Computed values

Crystal; Space group; Case; Functional; Bulk elastic modulus [GPa]; experimental value
Y2HgZrO6; P21/c; -; MACE-MPA-0+D3(BJ) (machine-learned potential); 72; -
wurtzite InN; P63mc; -; PBEsol+D3; 142; bulk modulus = 144 GPa (wurtzite, X-ray diffraction)
PtSb; P6₃/mmc, No. 194; using the PtBi cell parameters; MACE-MPA-0 (machine-learned potential); 76; -
zinc-blende GaN; F-43m; -; GGA-PBE; 171; GaN (hexagonal, P63mc): bulk modulus = 188 GPa
BiCa₄NbS₈; C2/m, No. 12; -; GGA-PBE; 43; -
Mn₄VWZr₂; R3̄m, No. 166; -; PET-OMat-S (machine-learned potential); 173; -
ordered Ta₀.₅Nb₀.₅N; P6̄, No. 174; -; GGA-PBE; 294; -
NbW; Pm-3m; -; SevenNet-l3i5 (machine-learned potential); 250; -
O₆Pb₂SnTa; P4/mmm, No. 123; -; MACE-MPA-0 (machine-learned potential); 109; -
Cs₂GeI₆; Fm3̄m, No. 225; -; MACE-MPA-0+D3(BJ) (machine-learned potential); 12; -
CoMnNiPd; Pmmm, No. 47; -; MACE-MPA-0 (machine-learned potential); 159; -
Co₂MgO₃; P3m1, No. 156; -; PET-OMat-S (machine-learned potential); 120; -
ScTaO4; I-4m2; -; LDA; 188; -
rock-salt CdS; Fm3̄m, No. 225; -; GGA-PBEsol; 87; CdS (P63mc): bulk modulus = 64.3 GPa
Al₃Ni₄Sn; Im3̄m, No. 229; -; GGA-PBEsol; 167; -
FeNi₄Pt₂Ti; Pmmm, No. 47; -; PET-OMat-S (machine-learned potential); 195; -
CaTiO3; Pm-3m; on the lattice of SrTiO3; revTPSS; 155; unstrained CaTiO3 (Pnma): bulk modulus = 176 GPa
ordered Ta₀.₁₂₅Nb₀.₈₇₅N; P2/m, No. 10; -; MACE-MPA-0 (machine-learned potential); 287; -
wurtzite AsIn; -; -; LDA; 60; AsIn (cubic, F-43m): bulk modulus = 58 GPa
In2AlP2As; P3m1; -; GGA-PBE; 62; -
ScBiAl2O6; P4/mmm; -; MACE-MPA-0 (machine-learned potential); 194; -
BaO₆SrZr₂; Pmm2, No. 25; -; MACE-MPA-0 (machine-learned potential); 143; -
L10 NiFe; P4/mmm; -; GGA-PBEsol; 206; -
AuNi₅Sn₂; Amm2, No. 38; -; PET-OMat-S (machine-learned potential); 155; -